Simulation summary

| Formula | Case | Theory | Remark | Al–As bond-stretching force constant (4 nearest As neighbours) [eV/Å²] |
|---|---|---|---|---|
| InAs | substitutional Al impurity at the In site (AlIn), electrically neutral | DFT (PBEsol) | the host's gap nearly or wholly closes in this functional | 4.8 |